{"formula": "tetragonal CsPbICl₂", "sg": "P4/mmm", "xc": "DFT (PBE)", "formation energy [eV/atom]": -1.41}
{"formula": "orthorhombic chromium iron silicide (Cr₃Fe₂Si₃)", "sg": "Ibam", "xc": "DFT (PBE)", "formation energy [eV/atom]": -0.31}
{"formula": "trigonal TaReS₂Te₂", "sg": "P3m1", "xc": "PBE+D3(BJ)", "formation energy [eV/atom]": -0.41}
{"formula": "WN", "sg": "P63mc", "xc": "RPBE", "remark": "doubtful: it includes the strain energy of another functional's geometry", "formation energy [eV/atom]": -0.08, "experiment": "WN (phase not stated): formation enthalpy = -24 kJ/mol"}